First-principles data

According to DFT (LDA), a neutral I vacancy in a sheet of CdI2 (36-atom cell, I-rich) has an energy of formation of 3.36 eV.